DFT results

- Ta (Im-3m), Mo_Ta at the 1/2⟨111⟩ edge dislocation, Burgers vector 1/2⟨111⟩, line along ⟨112⟩, glide plane (110), one defect per 8.0 Å of line: DFT-PBEsol distance from Mo to its nearest atom (in the bulk) 2.79 Å, Löwdin charge of Mo (in the bulk) 0.09 e